Calculated properties

Rh [Fm-3m], cleavage through a sheet of Cu on Rh sites in the (111) plane, 4.0 Cu per nm² or 1 per 4 primitive cells of the plane, neutral cell, cut between atomic planes 2.19 Å apart | r²SCAN+rVV10 on r²SCAN geometries (remark: not checked against measurements; r2SCAN probably overstates the clean faces' magnetism) | change in the rigid work of separation per Cu atom (from the pure crystal's): -0.40 eV | peak traction (in rigid separation, estimated at r2SCAN's peak opening): 35.0 GPa | relative change in the peak traction (from the pure crystal's, estimated at r2SCAN's peak opening): -5.7 %
TiN [Fm-3m, #225], brittle cleavage along a (100) sheet of Cu solutes occupying Ti lattice sites, 2.79 Cu per nm² or 1 per 4 primitive cells of the plane, neutral cell, cut between atomic planes 2.12 Å apart, with Ti and N outermost on both sides | PBEsol on rescaled r²SCAN geometries (remark: not checked against measurements) | change in the rigid work of separation per Cu atom (from the pure crystal's): -0.56 eV | peak traction (in rigid separation, estimated at r2SCAN's peak opening): 30.5 GPa | relative change in the peak traction (from the pure crystal's, estimated at r2SCAN's peak opening): -9.0 %